Simulation summary

Li2HgAl2S5 in C2 by DFT (r2SCAN) -> volume 20.8 Å³ per atom